Computed values

r2SCAN run on tetragonal B1 La1 N1 Pd1 (#129) finished: partial DOS of La 5d states at EF per eV and La atom = 0.57, partial DOS of La 4f states at EF per eV and La atom = 0.10, partial DOS of Pd 4d states at EF per eV and Pd atom = 0.27, partial DOS of B 2p states at EF per eV and B atom = 0.32, partial DOS of N 2p states at EF per eV and N atom = 0.11
r2SCAN run on orthorhombic Ir5 Mn1 (#65) finished: local magnetic moment on Mn = 3.40 μB
r2SCAN run on tetragonal As3 Ca1 Rh4 (#123) finished: average QTAIM atomic volume of Ca = 13.2 Å³, average QTAIM atomic volume of Rh = 17.5 Å³, average QTAIM atomic volume of As = 17.3 Å³
r2SCAN run on orthorhombic Al1 Co1 Ni14 (#38) finished: worst-axis ρ0λ = 11.3 ×10⁻¹⁶ Ω m², current spin polarization = 61 %
r2SCAN run on tetragonal Au3 Ca2 Ga4 Mg1 (#115) finished: ε1 at 633 nm = -9.3, imaginary part of the dielectric function at 633 nm = 14
HSE06 run on rhombohedral Ba3 Mo1 O6 (#148) finished: calculated minimum vertical gap between the valence and conduction bands = 3.78 eV, calculated electronic band gap Eg with SOC included = 3.75 eV
r2SCAN run on Sr2PtAuAl4 (Amm2) finished: ε1 at 633 nm = -3.8, imaginary part of the dielectric function at 633 nm = 12
r2SCAN run on orthorhombic Ge1 Mo5 V6 (#71) finished: elastic modulus c11 = 328 GPa, elastic modulus c12 = 158 GPa, elastic modulus c13 = 190 GPa, elastic modulus c22 = 371 GPa, elastic modulus c23 = 155 GPa, elastic modulus c33 = 330 GPa